First-principles data

Task: estimate the linear response in r2SCAN result for tetragonal TiGaAl2 in P4/mmm (spin-orbit: if heavy).
Answer: r2SCAN e-ph coupling parameter λ (incl. SOC correction, if any) 0.42